Simulation summary

[r2SCAN with HSE06 band edges] monoclinic SrAl4O7 (strontium dialuminate) in #15, Mg_{Al} defect, 8f site at (0.12, 0.44, 0.77), most favorable growth conditions for the defect: charge-state +1 formation energy (E_F at the VB maximum) = 3.07 eV, charge-state 0 formation energy (E_F at the VB maximum) = 2.19 eV, charge-state -1 formation energy (E_F at the VB maximum) = 3.46 eV